Formula	Symmetry	Case	Theory	Remark	Result
carborundum	P6₃mc	C interstitial at the Si core of the vacancy-type Frank partial, 4H polytype, Burgers vector 1/4[0001], line along ⟨11-20⟩, fault plane (0001), lowest core structure found, one defect per 12.3 Å of line	r2SCAN meta-GGA	-	relaxation volume (in the bulk, charge 0) 13.3 Å³
amorphous In-Ga-Zn oxide (In:Ga:Zn = 3:1:1)	-	defect-free, quenched sample 6	HSE06 ΔSCF on r2SCAN geometries	such values missed their lab check; a learned potential made the glass	change in the mean binding-energy difference O 1s less In 3d (relative to crystalline In2O3) -0.02 eV; change in the mean binding-energy difference O 1s less Ga 2p (relative to crystalline β-Ga2O3) -0.41 eV; change in the mean binding-energy difference O 1s less Zn 2p (relative to crystalline ZnO) -0.30 eV
Sc at the Σ3 (112) coherent twin (symmetric tilt about [1-10]) in bcc Mo	-	1.37 solute atoms per nm²	r2SCAN meta-GGA	this method missed its lab check; the solute's site lies off the boundary plane	segregation energy from its most stable site in bulk Mo (negative if bound) (most stable site) 0.00 eV
extra Ge atom in porous organosilicate glass (SiCOH) with two methyl groups to three Si	-	charge 0, mean over cells' lowest sites	r2SCAN meta-GGA	this method missed its lab check; the glass is a bond-switching model	distance from Ge to its nearest atom 1.55 Å
non-crystalline In–Ga–Zn oxide with [In]:[Ga]:[Zn] = 1:2:1	-	O atom (bonded to 2 Ga and 1 Zn; 3.48 Å from the defect) at an O vacancy holding two H (charge 0; as two H on metals; the missing O was bonded to 2 In, 1 Ga and 1 Zn; nearest metals Zn at 2.1 Å, In at 2.2 Å, Ga at 2.3 Å, In at 2.4 Å and In at 3.3 Å)	r2SCAN meta-GGA	not checked against measurements; a learned potential made the glass; with the core hole its sign may differ	initial-state O 1s binding-energy shift (relative to its element's mean in the defect-free film) -0.36 eV; initial-state O 1s binding-energy shift (relative to the same atom without the defect) -0.20 eV
intermediate of the gas-phase protolysis IrCl(CO)3 + CH3CH(CH3)OH → Ir(CH3CH(CH3)O)(CO)3 + HCl	-	singlet, whose only reacting bonds are the old H-O and the new Ir-O, off the path	PW6B95-D3(BJ)//ωB97X-D3(BJ)	not checked against measurements	enthalpy at 298 K relative to the separated reactants 46.1 kJ/mol
added iridium atom in amorphous SiO₂ of normal density made by bond switching	-	charge 0, mean over cells' lowest sites	PBEsol on r2SCAN geometries	not checked against measurements; the glass is a bond-switching model	solution energy (against bulk Ir) 5.09 eV; solution energy (against a free Ir atom) -3.28 eV
hydroxyl-covered anatase TiO₂(001) with a terminal OH density of 4.7 × 10¹⁴ cm⁻²	-	Mo atom (bonded to 6 F, and to O of the surface) of intact adsorbed MoF6, coverage 0.78 per nm²	PBEsol ΔSCF on r2SCAN+rVV10 geometries	its lab check passed, but had no case like this; the real surface's full reconstruction is left out; its calibration, in a metal, may not carry over; at best metastable, as a reacted form is lower; less sure, as electrons probably drifted into a level that the hole pulls down; functionals disagree widely; less sure for a transition metal in a compound	core-level Mo 3d5/2 binding energy (from the vacuum level of the adsorbate-free surface, calibrated to one measured line) 239.66 eV